Within ωB97M-V with measured sublimation enthalpies, the reaction W((CH3)3CN)2(N(CH3)2)2(g) + 12 HCOOH(g) → W(s) + 24 CO(g) + 27 H2(g) + 2 N2(g) (remark: this method missed its lab check) is found to have a heat of reaction at 298 K (ΔH) of 22.70 eV.
Within CCSD(T) with measured sublimation enthalpies and rev-vdW-DF2's formation energy of the solid, the reaction 2 Ni(PF3)4(g) + 3 Al(CH3)3(g) → Ni2Al3(s) + 8 PF3(g) + 9/2 C2H6(g) is found to have a heat of reaction at 298 K (ΔH) of -1.62 eV.
the reaction Ni(iPr-dad)2(g) + 25/2 O2(g) → Ni(s) + 12 CO2(g) + 4 HCN(g) + 13 H2(g) + H2O(g) (iPr-dad: 1,4-diisopropyl-1,4-diazabutadiene) was studied in ωB97M-V with measured sublimation enthalpies (remark: this method missed its lab check), where its heat of reaction at 298 K (ΔH) equals -44.39 eV.
RhF6(g) + 3/2 N2H4(g) → Rh(s) + 3/2 N2(g) + 6 HF(g) was studied in CCSD(T) with measured sublimation enthalpies, where its heat of reaction at 298 K (ΔH) equals -12.21 eV.